Computed values

ωB97M-V//ωB97X-D3(BJ) predicts that gaseous SnBrI2 (name: bromodiiodotin) (remark: not checked against measurements) has an IP_vert of 8.54 eV, an adiabatic ionisation energy of 7.89 eV and an adiabatic electron affinity (EA_a) of 3.94 eV.
B2GP-PLYP-D3(BJ)//ωB97X-D3(BJ) gives gaseous Mn(OAc) (name: (acetato)manganese) (remark: not checked against measurements) an IP_vert of 7.24 eV, an adiabatic ionisation energy of 7.03 eV, an E(neutral) − E(anion) with both at the neutral equilibrium geometry of 0.64 eV, an adiabatic electron affinity (EA_a) of 0.80 eV and a VDE of the anion of 1.15 eV.
r2SCAN-D4//ωB97X-D3(BJ) gives gaseous Mo(PH3) (name: (phosphine)molybdenum) (remark: not checked against measurements; a species has a lower, rearranged form) an IP_vert of 5.84 eV, an adiabatic ionisation energy of 5.76 eV and an E(neutral) − E(anion) with both at the neutral equilibrium geometry of 0.19 eV.
B2GP-PLYP-D3(BJ)//ωB97X-D3(BJ) predicts that gaseous BH(NEt2) (name: (diethylamido)hydridoboron) (remark: not checked against measurements) has an IP_vert of 7.31 eV and an adiabatic ionisation energy of 6.00 eV.